First-principles data

[PBE0-D3(BJ)//ωB97X-D3(BJ)] gas-phase dissociative ionization e⁻ + Ru(CO)4(NMe3) → Ru(CO)3(NMe3) + CO⁺ + 2 e⁻ (remark: not checked against measurements): thermochemical threshold at 0 K = 15.25 eV
[CCSD(T)//ωB97X-D3(BJ)] gas-phase dissociative electron attachment e⁻ + Te(NMe2)(OH) → Te(OH) + NMe2⁻ (remark: not checked against measurements): thermochemical threshold at 0 K = 1.53 eV
[r2SCAN-D4//ωB97X-D3(BJ)] gas-phase dissociative electron attachment e⁻ + ZnEt2(NMe3) → ZnEt(NMe3)⁻ (as loosely held pieces) + C2H5 (remark: not checked against measurements): thermochemical threshold at 0 K = 2.15 eV
[ωB97M-V//ωB97X-D3(BJ)] SiH⁻ + O dissociation channel of electron attachment to an isolated Si(O)H molecule (remark: not checked against measurements): thermochemical threshold at 0 K = 4.84 eV
[PBE0-D3(BJ)//ωB97X-D3(BJ)] gas-phase dissociative electron attachment e⁻ + HNEtMe → CH3NHCHCH3 + H⁻, parent molecule: ethylmethylamine (remark: not checked against measurements): thermochemical threshold at 0 K = 3.07 eV
[CCSD(T)//ωB97X-D3(BJ)] gas-phase dissociative electron attachment e⁻ + NHEt → C2H5⁻ + NH, parent molecule: ethylaminyl radical (remark: not checked against measurements): thermochemical threshold at 0 K = 3.52 eV
[r2SCAN-D4//ωB97X-D3(BJ)] electron-impact fragmentation of HfF3(NH3) gas into the cation HfF2(NH3)⁺ and the atomic anion F⁻ (remark: not checked against measurements): thermochemical threshold at 0 K = 9.40 eV
[ωB97M-V//ωB97X-D3(BJ)] the gas-phase dissociative electron attachment e⁻ + Et2S → CH3CH2S⁻ + C2H5, parent molecule: diethyl sulfide (remark: not checked against measurements): thermochemical threshold at 0 K = 1.17 eV
[PBE0-D3(BJ)//ωB97X-D3(BJ)] polar dissociation of an isolated RuF2(OH) molecule to RuF2⁺ and OH⁻ by electron impact (remark: not checked against measurements): thermochemical threshold at 0 K = 11.16 eV
[r2SCAN-D4//ωB97X-D3(BJ)] gas-phase dissociative ionization e⁻ + InMe(iPr) → In(iPr)⁺ + CH3 + 2 e⁻ (remark: not checked against measurements): thermochemical threshold at 0 K = 7.60 eV
[ωB97M-V//ωB97X-D3(BJ)] gas-phase dissociative ionization e⁻ + GeH3(NEt2) → GeH3⁺ + NEt2 + 2 e⁻ (remark: not checked against measurements): thermochemical threshold at 0 K = 10.82 eV
[PBE0-D3(BJ)//ωB97X-D3(BJ)] gas-phase dissociative ionization e⁻ + AsHMe2 → AsMe2 + H⁺ + 2 e⁻ (remark: not checked against measurements): thermochemical threshold at 0 K = 16.59 eV